{"formula": "SnGe₂C", "sg": "R3m", "case": "biaxial ε∥ = -2%, (0001) plane", "xc": "DFT-LDA", "calculated band gap [eV]": 0.0}
{"formula": "MoRh", "sg": "P2₁/m", "xc": "DFT (PBEsol)", "remark": "doubtful: it relaxed to a cell whose proportions differ from the given one's by over 8%", "volume [Å³/atom]": 14}
{"formula": "Sb3O4Br", "sg": "P4/mmm", "xc": "PBEsol+D3", "remark": "doubtful: the gap is so narrow that the bands may be inverted", "hole mass (harmonic mean over directions) [m_e]": 2.490}
{"formula": "Ti₄InN₂S", "sg": "P-6m2", "xc": "DFT (PBEsol)", "phonon-limited resistivity at 300 K [μΩ cm]": 27}
{"formula": "Cs₂Zn₃Zr₂S₈", "sg": "P-1", "xc": "DFT (PBEsol)", "shear modulus (Hill average) [GPa]": 13.89, "Young's modulus (Hill average) [GPa]": 35.82, "Poisson's ratio (Hill average)": 0.289, "longitudinal speed of sound in a polycrystal [km/s]": 3.511, "transverse speed of sound in a polycrystal [km/s]": 1.912}
{"formula": "ordered CrTe₁.₅Se₀.₅", "sg": "P2₁", "xc": "hybrid DFT (HSE06)", "net moment [μB/atom]": 1.0}
{"formula": "Ca₅MgSSe₅", "sg": "Cm", "xc": "hybrid DFT (HSE06)", "calculated smallest direct gap [eV]": 3.745}
{"formula": "ordered Ga₀.₂₅Al₀.₇₅As₀.₂₅Sb₀.₇₅", "sg": "R3m", "case": "+3% axial strain in the [1-100] direction", "xc": "hybrid DFT (HSE06)", "calculated smallest direct gap [eV]": 0.642}
{"formula": "Sr3ZnO4", "sg": "I-42m", "xc": "DFT (PBEsol)", "volume [Å³/atom]": 16}
{"formula": "V₄AuC₂S", "sg": "P-6m2", "xc": "DFT-LDA", "energy of formation [eV/atom]": -0.7}
{"formula": "ordered Sr₀.₇₅Ca₀.₂₅SbN", "sg": "Cm", "xc": "DFT (r2SCAN)", "density [g/cm³]": 5.026, "mean distance to the nearest neighbour [Å]": 2.172, "lattice constant a [Å]": 10.67, "lattice constant b [Å]": 8.790, "lattice constant c [Å]": 7.657, "β of the conventional cell [°]": 128.9}
{"formula": "ordered Mg₀.₄Hg₀.₂Zn₀.₄Te", "sg": "R3m", "xc": "DFT (r2SCAN)", "remark": "doubtful", "lattice thermal conductivity along the c axis at 300 K [W/(m K)]": 0.892}